DFT results

At the PBEsol level, substitutional S on an Si site at the coincidence interface between tetragonal MoSi2(110) and N-terminated hexagonal wurtzite AlN(000-1) (area per solute 0.71 nm², supercell with 4:9 surface cells, rotation angle 0.1°, in-plane strains in AlN of -2.8% and -3.1%) (remark: not checked against measurements; an idealized interface, with no sites tried inside the AlN) shows a segregation energy at the most stable site, relative to a substitutional site in bulk MoSi2 (negative = favorable segregation) of -1.05 eV.

At the RPBE+D4 level, Cl on the Mo site at the coincidence interface between the (110) face of tetragonal MoSi2 and two graphene layers (1 solute atom/0.71 nm², supercell matching 4:13 surface cells, rotation θ = 13.9°, ε(graphene) = 2.1%, 1.8%) (remark: not checked against measurements; an idealized interface, with no sites tried inside the graphene; the solute relaxes over 1 Å off that site) shows a segregation energy at the most stable site, relative to a substitutional site in bulk MoSi2 (negative = favorable segregation) of -5.08 eV.

At the r2SCAN level, B substituting for Si at the coincidence interface of tetragonal MoSi2(110) with bcc Ta(110) (substitution at the most open Si site, coverage one solute per 1.06 nm², 3:7 surface-cell coincidence, twist 24.7°, Ta strained 1.4%/-3.1%) (remark: not checked against measurements; an idealized interface, with no sites tried inside the Ta) shows an E_seg vs. substitutional solute in bulk MoSi2 (E_seg < 0: segregation favored) of -0.10 eV.

At the r2SCAN level, Mn substituting for Si at the coincidence interface of tetragonal MoSi2(110) with β-Si3N4(0001) (substituting on the most open Si site, one solute atom per 0.53 nm², matched at 3:1 surface cells, rotated by 29.9°, Si3N4 strained by 3.1% and 2.8%) (remark: not checked against measurements; an idealized interface, with no sites tried inside the Si3N4) shows an E_seg vs. substitutional solute in bulk MoSi2 (E_seg < 0: segregation favored) of -0.09 eV.

At the r2SCAN level, B substituting for Si at the coincidence interface of tetragonal MoSi2(110) with Ti(0001) (one solute atom per 0.71 nm², matched at 4:9 surface cells, rotated by 0.1°, Ti strained by 2.8% and 2.5%) (remark: not checked against measurements; an idealized interface, with no sites tried inside the Ti; a lower structure may exist; a lower, rearranged form isn't counted; the solute relaxes over 1 Å off that site) shows a segregation energy at the most stable site, relative to a substitutional site in bulk MoSi2 (negative = favorable segregation) of -1.10 eV.

At the r2SCAN level, Mn substituting for Mo at the (211) twin boundary in C11b MoSi2 (substituting on the most open Mo site, one solute atom per 0.85 nm²) (remark: not checked against measurements) shows an E_seg vs. substitutional solute in bulk MoSi2 (E_seg < 0: segregation favored) of -0.17 eV.